With B3LYP-D4/C-PCM, we obtain for the second transition state in the aqueous cleavage of the Si-O bond of Si(OH)2F-OSiH3 (a cluster model of SiO2) by HF with H3O⁺ (3 further explicit waters, etchant at 1 mol/L, its parts already together, associative path; at this point: H transfer) a Si–O distance to the leaving group of 1.801 Å and an absolute value of the imaginary frequency of 360 1/cm.

Calculations on the first intermediate in the aqueous cleavage of the Si-O bond of Si(OH)2-O in the ring Si(OH)2O(SiH2O) (a cluster model of strained SiO2) by acid hydrolysis with H3O⁺ (3 further explicit waters, etchant at 1 mol/L, associative path; at this point: adduct) with B3LYP-D4/C-PCM yield a Si–O distance to the leaving group of 1.737 Å.

Calculations on the intermediate in the aqueous cleavage of the Si-O bond of Si(OH)2-O in the ring Si(OH)2O(Si(OH)2O)2 (a cluster model of strained SiO2) by water (3 further explicit waters, in pure water, associative path; at this point: adduct) with B3LYP-D4/C-PCM yield a Si–O distance to the leaving group of 1.696 Å.

With B3LYP-D4/C-PCM, we obtain for the second intermediate in the aqueous cleavage of the Si-O bond of Si(CH3)(OH)2-OSiH3 (a cluster model of a low-k organosilicate) by HF with H3PO4 (3 further explicit waters, etchant at 1 mol/L, its parts already together, associative path; at this point: adduct) a Si–O distance to the leaving group of 2.005 Å, a new-bond length d(Si–F) of 1.695 Å and an angle between the newly formed bond and the leaving-group bond of 173 degrees.

Calculations on the second transition state in the aqueous cleavage of the Si-O bond of Si(OH)2-O in the ring Si(OH)2O(Si(OH)2O) (a cluster model of strained SiO2) by acid hydrolysis with H3O⁺ (3 further explicit waters, etchant at 1 mol/L, associative path; at this point: Si-O breaks and 2 H transfers) with B3LYP-D4/C-PCM (remark: the vibrations don't confirm a saddle) yield a Si–O distance to the leaving group of 1.829 Å and an absolute value of the imaginary frequency of 18 1/cm.

With ωB97X-D3(BJ), we obtain for the transition state of the gas-phase reaction Si(OCH3)3(CH2CH2CH3) + Si(OH)3(Si(OH)3) → Si(OCH3)2(Si(OH)3)(CH2CH2CH3) + Si(OH)3(OCH3) (singlet path; second reactant: a molecular model of an oxygen vacancy, which is an Si-Si bond; surface modeled: silica) a forming Si–O bond length of 1.78 Å and a MBO of the forming Si–O bond of 0.68.

Calculations on the third intermediate in the aqueous cleavage of the Si-O bond of Si(OH)3-OAs(OH)2 (a cluster model of arsenic-doped oxide) by HF with H3O⁺ (3 further explicit waters, etchant at 1 mol/L, its parts already together, associative path; at this point: adduct) with B3LYP-D4/C-PCM yield a Si–O distance to the leaving group of 1.870 Å, a new-bond length d(Si–F) of 1.688 Å and an angle between the newly formed bond and the leaving-group bond of 178 degrees.

With B3LYP-D4/C-PCM, we obtain for the third transition state in the aqueous cleavage of the Si-O bond of Si(OH)F2-OSiH3 (a cluster model of SiO2) by F⁻ (2 further explicit waters, etchant at 1 mol/L, associative path; at this point: Si-O breaks and 2 H transfers) a Si–O distance to the leaving group of 1.875 Å and an absolute value of the imaginary frequency of 781 1/cm.